Formula & Space group & System & Functional & Lowest optical-branch frequency at the BZ center (negative for an imaginary mode) [1/cm] \\
\hline
LaBiRuAlO6 & No. 146 & external pressure of 6 GPa & r2SCAN & -873.4 \\
WNb5C6 & P-6m2 & - & SevenNet-l3i5 (machine-learned potential) & 62.81 \\
CrCuTe4 & No. 10 & (100) biaxial strain, ε = +3% & PBEsol & 51.12 \\
ZrPd2Ga & No. 225 & - & HSE06 & 60.84 \\